{"compound": "the gas-phase silylation Ru(EtCp)2 + SiH4 → Ru(EtCp)(SiH3) + EtCpH", "system": "EtCpH: 1-ethylcyclopentadiene", "method": "transition-state theory with Eckart tunneling on r2SCAN-D4//ωB97X-D3(BJ)", "remark": "not checked against measurements; in ωB97M-V at 300 °C it's limited by the products' separation, so only an upper bound", "log10 k at 100 °C (high-pressure limit, k in cm³ molecule⁻¹ s⁻¹)": -45.8, "log10 k at 200 °C (high-pressure limit, k in cm³ molecule⁻¹ s⁻¹)": -37.3, "log10 k at 300 °C (high-pressure limit, k in cm³ molecule⁻¹ s⁻¹)": -31.8, "log10 k at 400 °C (high-pressure limit, k in cm³ molecule⁻¹ s⁻¹)": -27.9}
{"compound": "the gas-phase ligand exchange SiHCl3 + SiH2Cl2 → SiCl4 + SiH3Cl", "method": "transition-state theory with Eckart tunneling on ωB97M-V//ωB97X-D3(BJ)", "remark": "not checked against measurements", "log10 k at 100 °C (high-pressure limit, k in cm³ molecule⁻¹ s⁻¹)": -41.2, "log10 k at 200 °C (high-pressure limit, k in cm³ molecule⁻¹ s⁻¹)": -35.6, "log10 k at 300 °C (high-pressure limit, k in cm³ molecule⁻¹ s⁻¹)": -31.9, "log10 k at 400 °C (high-pressure limit, k in cm³ molecule⁻¹ s⁻¹)": -29.3}
{"compound": "MoO2F + CH3F abstraction channel of the gas-phase MoO2F2 + CH3 reaction", "method": "transition-state theory with Eckart tunneling on r2SCAN-D4//ωB97X-D3(BJ)", "remark": "not checked against measurements", "log10 k at 100 °C (high-pressure limit, k in cm³ molecule⁻¹ s⁻¹)": -25.5, "log10 k at 200 °C (high-pressure limit, k in cm³ molecule⁻¹ s⁻¹)": -22.6, "log10 k at 300 °C (high-pressure limit, k in cm³ molecule⁻¹ s⁻¹)": -20.8, "log10 k at 400 °C (high-pressure limit, k in cm³ molecule⁻¹ s⁻¹)": -19.6}
{"compound": "the gas-phase ligand exchange Ta((CH3)3CN)(N(CH3)2)3 + Si2H6 → TaH((CH3)3CN)(N(CH3)2)2 + CH3N(CH3)SiH2SiH3", "method": "transition-state theory with Eckart tunneling on ωB97M-V//ωB97X-D3(BJ)", "remark": "not checked against measurements", "log10 k at 100 °C (high-pressure limit, k in cm³ molecule⁻¹ s⁻¹)": -20.9, "log10 k at 200 °C (high-pressure limit, k in cm³ molecule⁻¹ s⁻¹)": -19.9, "log10 k at 300 °C (high-pressure limit, k in cm³ molecule⁻¹ s⁻¹)": -19.2, "log10 k at 400 °C (high-pressure limit, k in cm³ molecule⁻¹ s⁻¹)": -18.7}